Simulation summary

With Slack's formula on r2SCAN's elastic constants, we obtain for AlLaBa₃GeO₈ (Pc) a lattice thermal conductivity estimated with the Slack equation at 300 K of 2.8 W m-1 K-1.
Calculations on Mo₇TaK₈O₂₄ (Pm-3m) with DFT (r2SCAN) yield a mass density of 5.31 g/cm³, an energy relative to the most stable decomposition products of 9 meV atom⁻¹, an atomisation energy per atom of 5.37 eV/atom and a density of states at the Fermi energy of 0.23 per eV per atom.